Computed values

At the DD-r²SCAN level, the Si_{Hf}-Oᵢ associate in hafnium zirconate (HfZrO₄) [Pc] (an ordered alloy, in its lowest form at each charge) (remark: not checked against measurements) shows a relaxation volume (charge -2, Fermi level at the valence band top) of 7.3 Å³, a relaxation volume (charge -2, Fermi level at the conduction band bottom) of 3.0 Å³, a slope of the formation energy with tensile biaxial strain in the (001) plane (charge -2, Fermi level at the valence band top) of 25 meV/% and a slope of the formation energy with tensile strain under uniaxial stress along [100] (charge -2, Fermi level at the valence band top) of 17 meV/%.